* coincidence interface of Si-terminated CoSi2(111) with Ta-terminated WC-type TaN(0001), 7:12 lattice match, 10.9° rotation, strains of -2.2% and -2.2% in TaN: r2SCAN (remark: an idealized interface) nearest-neighbor Co-N distance across the interface 3.96 Å, nearest-neighbor Co-Ta distance across the interface 2.75 Å, nearest-neighbor Si-N distance across the interface 3.57 Å, nearest-neighbor Si-Ta distance across the interface 2.42 Å